{"compound": "Ti2ZnSn", "space_group": "Pmmm", "system": "(110) surface, 11.8 Å film", "method": "PBEsol", "work function Φ [eV]": 4.3}